* rhombohedral ordered Ge0.5Si0.5C (R3m), under biaxial strain of -0.5% in the (11-20) plane: GFN1-xTB (tight binding) calculated band gap 2.10 eV
* GaTe, sheet: rSCAN calculated band gap 1.78 eV
* sinoite (disilicon dinitride oxide), +2.4% biaxial (001) strain at constant perpendicular cell length: DFT (PBE) calculated band gap 4.45 eV
* α-zirconium monosilicide (Pnma), under biaxial strain of -1.6% in the (001) plane: AM05 calculated band gap 0.00 eV [expt.: unstrained ZrSi (B27, Pnma): band gap = 0 eV (metallic, no gap)]
* rhombohedral intermetallic HfZrWMo3 (R3m), under biaxial strain of +3% in the (0001) plane: DFT (PBEsol) calculated band gap 0.00 eV
* triclinic ordered ZrBr1.5Cl2.5 (P1): PBE+D3(BJ) calculated band gap 3.07 eV
* tetragonal cobalt nickel silicide (Co2Ni3Si10) (I4/mmm), at p = 6 GPa: DFT (PBEsol) calculated band gap 0.00 eV
* tetragonal Ba2Cu3O4Cl2 (I4/mmm), +2.25% [001]/[100] shear strain: DFT (PBEsol) calculated band gap 0.00 eV
* InGaBP3 (P3m1): RPBE (remark: doubtful: the gap is so narrow that the bands may be crossed or inverted) calculated band gap 0.14 eV
* rhombohedral HfTaCSi (R3m): rev-vdW-DF2 calculated band gap 0.00 eV
* orthorhombic intermetallic YFeCu (Imma), under biaxial strain of +2% in the (001) plane: DFT (PBEsol) calculated band gap 0.00 eV
* trigonal cesium potassium hafnium fluoride (CsKHfF6) (P3m1): DFT (PBE) calculated band gap 7.03 eV
* tetragonal ScOBiS2 (P4/nmm): DFT (PBE) (remark: doubtful: the k-points may have missed a band edge, or a crossing of bands) calculated band gap 0.81 eV
* cubic CsPbBr3 (Pm-3m), +1.5% biaxial strain in the (111) plane: HSE06@PBE calculated band gap 1.92 eV
* tetragonal tin carbide (SnC3) (P-4m2), uniaxially strained by -1.6% along [001]: PBE0@PBE calculated band gap 1.95 eV
* NbS2Cl2 (C2/m), -0.8% uniaxial strain along [100]: HSE06@PBE calculated band gap 2.33 eV [expt.: unstrained NbS2Cl2 (C2/m): band gap = 1.89 eV (single crystal, 298 K, indirect, optical absorption)]